Computed values

| Formula | Symmetry | Theory | Result | experiment |
|---|---|---|---|---|
| Ga4Al2N3P3 | P3m1 | r²SCAN | unit-cell edge length a 3.489 Å; unit cell dimension c 17.30 Å; ρ 4.259 g/cm³; ⟨dNN⟩ 2.063 Å | - |
| chalcopyrite AgInTe2 | - | r²SCAN | unit-cell edge length a 6.515 Å; unit cell dimension c 12.84 Å; ρ 5.825 g/cm³; ⟨dNN⟩ 2.801 Å; shortest Ag nearest-neighbor distance 2.794 Å | a = 6.43, c = 12.59 Å (chalcopyrite), density 6.12 g/cm³ (chalcopyrite, X-ray) |